crystal, symmetry, theory, mean atomic volume [Å³ per atom]
H4TeY2, "R-3m, no. 166", r2SCAN-L, 13.7
Mg2PdSc, "F-43m, no. 216", rev-vdW-DF2, 19.0
CuGeLaZn2, "Fmm2, no. 42", PET-MAD-S 1.6 (machine-learned potential), 18.6
Ge3S4Te2, "P-3m1, no. 164", LDA, 20.8
GePd3Sr2, "R-3m, no. 166", SCAN+rVV10, 19.8
CaPd2Sn, "C2/m, no. 12", optB88-vdW, 21.1
CoPt7, Fm-3m, PET-OMat-S (machine-learned potential), 15.2
Al6Hf4NbW, "C2/m, no. 12", PET-OMat-S (machine-learned potential), 17.9